According to DFT-LDA, YScB₄ (space group No. 47) (remark: doubtful: it includes the strain energy of another functional's geometry) has an excess enthalpy over a mechanical mixture of P6/mmm ScB₂ and P6/mmm YB₂ of 30.03 meV per atom.